r2SCAN+rVV10 predicts that the clean Ru(10$\bar{1}$0) surface after uptake of 4.4 Br atoms/nm² (0.92 nm^2 surface supercell) (remark: from a provisional projection; r2SCAN+rVV10's magnetism here may be an artefact) has a back-bond strength as mean ICOHP before modification, Ru–Ru bonds that stay intact at surface Ru bonding to 1 added Br of -1.64 eV and a final-state average ICOHP of the unbroken back bonds to Ru of surface Ru atoms having 1 added Br neighbors of -1.56 eV.